Simulation summary

Σ97 (940)[001] symmetric tilt grain boundary in fcc Al by RPBE (remark: the same calculation in r2SCAN missed its lab check) -> grain boundary energy 0.528 J/m²
the Σ33 (714)[11-2] symmetric tilt grain boundary in bcc W by RPBE (remark: the same calculation in r2SCAN missed its lab check) -> grain boundary energy 2.593 J/m²
Σ27 (115)[1-10] symmetric tilt grain boundary in bcc Mo by DFT-PBEsol (remark: the same calculation in r2SCAN missed its lab check) -> grain boundary energy 2.244 J/m²